DFT results

CaPdAl [Pbcm, #57] (r2SCAN-optimized geometry with lattice parameters c < a < b) was studied in r²SCAN+SOC, where its ρλ along the a axis at constant λ equals 44.1 ×10⁻¹⁶ Ω m², its (ρ₀λ)_b, constant mean free path equals 13.9 ×10⁻¹⁶ Ω m², its ρ₀λ product along c (constant mean free path approximation) equals 21.2 ×10⁻¹⁶ Ω m² and its resistivity-mean free path product ρλ in the constant-λ approximation (from the orientationally averaged conductivity) equals 21.1 ×10⁻¹⁶ Ω m².